{"compound": "Al6Re", "space_group": "Cmcm", "system": "anti-site disordering, LRO parameter 0.00, ordered = 1, random = 0", "method": "PBEsol", "remark": "the perfect host distorts too; the lattice partly rebuilt itself on relaxing; a cell changed shape, which a film might not allow; not fully relaxed", "shortest distance from Re to the nearest Re [Å]": 2.44, "shortest distance from Re to the nearest Al [Å]": 2.45, "shortest distance from Al to the nearest Al [Å]": 2.46}